compound & case & functional & remark & result \\
\hline
low-cristobalite SiO$_{2}$(101) (single-silanol coverage: 4.9 nm⁻²) & band of the O-H stretch of OH bonded to Ga and Hf (one mode per cell) at the reacting site after the step Hf-O-H* + GaMe3 → Hf-O-GaMe2* + CH4 (earlier: HfCl4 binds at O-H and loses Cl as HCl, then H2O replaces the grafted group's Cl with OH, releasing HCl (three times)), cell covering 1.6 square nanometres & r²SCAN+rVV10 & such values missed their lab check in r2SCAN+rVV10; the product may have lower forms & harmonic frequency 3864 1/cm; Morse-estimated fundamental ν$_{01}$ 3677 1/cm; vibrational wavenumber in the harmonic approximation with hydrogen exchanged for deuterium 2815 1/cm \\
clean Si(001)-2×1 & band of the scissor of BH2 bonded to Si and Sn (one mode per cell) at the reacting site after the step BH3(g) → BH2* + H* (at the two atoms of one dimer (bare Si and bare Sn)), 2.4 nm² cell & rev-vdW-DF2 & the product may have lower forms & harmonic frequency 1035 1/cm \\